Simulation summary

Mo (space group Im-3m), Cl-F pair (Cl on Mo's site and F off-centre on a vacant Mo site), 108-site cell, d_pair = 2.53 Å, site-to-site distance 3.15 Å, no host neighbors in common, CN(F–Mo) = 4; DFT (r2SCAN); shortest F-Mo distance: 2.30 Å; displacement of F off the lattice site: 1.35 Å